First-principles data

r²SCAN+rVV10 shifted to the HSE06 gap run on CsRb3Ag2As2 [Pm] finished: calculated onset above band gap = 0.39 eV, onset of direct absorption at 10 per μm = 2.40 eV, direct absorption at 589 nm = 2.4 per μm, efficiency of an ideal solar cell 0.5 μm thick by direct absorption = 19.6 %
r²SCAN+rVV10 shifted to the HSE06 gap run on Rb2K2HgAs2 [R-3m] finished: calculated onset above band gap = 0.77 eV, onset of direct absorption at 10 per μm = 2.51 eV, direct absorption at 589 nm = 1.0 per μm, efficiency of an ideal solar cell 0.5 μm thick by direct absorption = 15.6 %
r²SCAN+rVV10 shifted to the HSE06 gap run on BaCu2P2Se6 [P-1] finished: calculated onset above band gap = 0.25 eV, onset of direct absorption at 10 per μm = 2.64 eV, direct absorption at 589 nm = 0.00 per μm, efficiency of an ideal solar cell 0.5 μm thick by direct absorption = 15.3 %
r²SCAN+rVV10 shifted to the HSE06 gap run on Ba4As2BrCl [P2/m] finished: calculated onset above band gap = 0.04 eV, onset of direct absorption at 10 per μm = 2.44 eV, direct absorption at 589 nm = 7.6 per μm, efficiency of an ideal solar cell 0.5 μm thick by direct absorption = 27.4 %
r²SCAN shifted to the HSE06 gap run on CmSF [P4/nmm] finished: calculated onset above band gap = 0.74 eV, onset of direct absorption at 10 per μm = 3.59 eV, direct absorption at 589 nm = 0.00 per μm, efficiency of an ideal solar cell 0.5 μm thick by direct absorption = 6.1 %
r²SCAN shifted to the HSE06 gap run on CuRhF6 [P-31c] finished: calculated onset above band gap = 0.02 eV, onset of direct absorption at 10 per μm = 1.18 eV, direct absorption at 589 nm = 55 per μm, efficiency of an ideal solar cell 0.5 μm thick by direct absorption = 29.7 %
r²SCAN+rVV10 shifted to the HSE06 gap run on KCu2TeCl8 [P-1] finished: calculated onset above band gap = 0.01 eV, onset of direct absorption at 10 per μm = 0.95 eV, direct absorption at 589 nm = 2.2 per μm, efficiency of an ideal solar cell 0.5 μm thick by direct absorption = 26.1 %
r²SCAN+rVV10 shifted to the HSE06 gap run on Cs2OsCl5F [I4mm] finished: calculated onset above band gap = 1.16 eV, onset of direct absorption at 10 per μm = 3.08 eV, direct absorption at 589 nm = 0.031 per μm, efficiency of an ideal solar cell 0.5 μm thick by direct absorption = 2.9 %
r²SCAN+rVV10 shifted to the HSE06 gap run on Hf2TeS6 [C2/m] finished: calculated onset above band gap = 0.48 eV, onset of direct absorption at 10 per μm = 2.44 eV, direct absorption at 589 nm = 0.46 per μm, efficiency of an ideal solar cell 0.5 μm thick by direct absorption = 14.9 %
r²SCAN shifted to the HSE06 gap run on Y3Ag3TiS8 [R-3m] finished: calculated onset above band gap = 0.27 eV, onset of direct absorption at 10 per μm = 2.24 eV, direct absorption at 589 nm = 3.8 per μm, efficiency of an ideal solar cell 0.5 μm thick by direct absorption = 19.8 %
r²SCAN+rVV10 shifted to the HSE06 gap run on CdAlSbSe [R3m] finished: calculated onset above band gap = 0.56 eV, onset of direct absorption at 10 per μm = 3.00 eV, direct absorption at 589 nm = 2.3 per μm, efficiency of an ideal solar cell 0.5 μm thick by direct absorption = 22.5 %
r²SCAN shifted to the HSE06 gap run on Cs2K3OsO6 [C2/m] finished: calculated onset above band gap = 0.04 eV, onset of direct absorption at 10 per μm = 1.47 eV, direct absorption at 589 nm = 0.00 per μm, efficiency of an ideal solar cell 0.5 μm thick by direct absorption = 15.7 %
r²SCAN shifted to the HSE06 gap + SOC run on RbNa2Au3As2 [R-3m] finished: calculated onset above band gap = 0.02 eV, onset of direct absorption at 10 per μm = 1.24 eV, direct absorption at 589 nm = 47 per μm, efficiency of an ideal solar cell 0.5 μm thick by direct absorption = 6.5 %
r²SCAN shifted to the HSE06 gap run on Cu2NpSb2O4Se2 [C2/m] finished: calculated onset above band gap = 0.26 eV, onset of direct absorption at 10 per μm = 2.61 eV, direct absorption at 589 nm = 5.5 per μm, efficiency of an ideal solar cell 0.5 μm thick by direct absorption = 22.5 %
r²SCAN+rVV10 shifted to the HSE06 gap run on Rb2LiYSb2 [Ibam] finished: calculated onset above band gap = 0.59 eV, onset of direct absorption at 10 per μm = 2.33 eV, direct absorption at 589 nm = 0.74 per μm, efficiency of an ideal solar cell 0.5 μm thick by direct absorption = 19.2 %
r²SCAN shifted to the HSE06 gap run on Ni2GaSeS2 [P1] finished: calculated onset above band gap = 0.10 eV, onset of direct absorption at 10 per μm = 1.43 eV, direct absorption at 589 nm = 64 per μm, efficiency of an ideal solar cell 0.5 μm thick by direct absorption = 30.2 %
r²SCAN shifted to the HSE06 gap run on Na2Cr2AsS6 [C2/m] finished: calculated onset above band gap = 1.08 eV, onset of direct absorption at 10 per μm = 2.30 eV, direct absorption at 589 nm = 7.0 per μm, efficiency of an ideal solar cell 0.5 μm thick by direct absorption = 7.9 %
r²SCAN+rVV10 shifted to the HSE06 gap run on KNdTe2 [R-3m] (remark: 4f levels left out) finished: calculated onset above band gap = 0.83 eV, onset of direct absorption at 10 per μm = 2.82 eV, direct absorption at 589 nm = 0.00 per μm, efficiency of an ideal solar cell 0.5 μm thick by direct absorption = 5.7 %
r²SCAN shifted to the HSE06 gap run on CsRbAuF6 [Cm] finished: calculated onset above band gap = 0.04 eV, onset of direct absorption at 10 per μm = 4.67 eV, direct absorption at 589 nm = 0.00 per μm, efficiency of an ideal solar cell 0.5 μm thick by direct absorption = 4.4 %
r²SCAN shifted to the HSE06 gap run on LiCd2InS4 [Cm] finished: calculated onset above band gap = 0.09 eV, onset of direct absorption at 10 per μm = 3.87 eV, direct absorption at 589 nm = 0.00 per μm, efficiency of an ideal solar cell 0.5 μm thick by direct absorption = 13.5 %
r²SCAN shifted to the HSE06 gap run on Na2PuF8 [I4/mmm] finished: calculated onset above band gap = 0.10 eV, onset of direct absorption at 10 per μm = 3.54 eV, direct absorption at 589 nm = 0.00 per μm, efficiency of an ideal solar cell 0.5 μm thick by direct absorption = 4.8 %
r²SCAN+U shifted to the HSE06 gap run on NaNiRuF6 [C2/m] finished: calculated onset above band gap = 0.44 eV, onset of direct absorption at 10 per μm = 4.58 eV, direct absorption at 589 nm = 0.00 per μm, efficiency of an ideal solar cell 0.5 μm thick by direct absorption = 2.7 %
r²SCAN shifted to the HSE06 gap run on Li2ZrS3 [C2/m] finished: calculated onset above band gap = 0.65 eV, onset of direct absorption at 10 per μm = 3.12 eV, direct absorption at 589 nm = 0.00 per μm, efficiency of an ideal solar cell 0.5 μm thick by direct absorption = 4.7 %
r²SCAN+U+rVV10 shifted to the HSE06 gap run on Cs4FeSbCl12 [P4/mmm] finished: calculated onset above band gap = 0.26 eV, onset of direct absorption at 10 per μm = 3.75 eV, direct absorption at 589 nm = 1.7 per μm, efficiency of an ideal solar cell 0.5 μm thick by direct absorption = 17.3 %